* CaNi2O4 (P2/c): r²SCAN+U TCW 7.8 K
* MnPtSnO6 (P42nm): r²SCAN+U TCW -21 K
* C10H14N8NiO2 (C2/m): r²SCAN+rVV10 TCW -1.8 K
* CuHgO4P (C2/m): r²SCAN TCW -92 K
* CrCl2 (chromium(II) chloride) (Pnnm): r²SCAN+U TCW -5.1 K [measured: Curie-Weiss temperature -149 K (magnetic susceptibility)]
* Rb3NiO3 (Cmcm): r²SCAN+U (remark: Some of its fitted couplings may be false, so none of these values can be relied on) TCW 0.063 K
* C18H14MnN8O4 (P-1): r²SCAN+rVV10 TCW -1.3 K
* AsCoO6V (P-31c): r²SCAN+U TCW -25 K
* BaMn3O14P4 (P2_1/c): r²SCAN+U TCW -14 K
* Fe4Ni4PdS8 (F-43m): r²SCAN TCW -1890 K
* As2BaCoO8 (R-3): r²SCAN+U TCW -13 K
* Cs2GdS4Y (P-3m1): r²SCAN+rVV10 TCW -12 K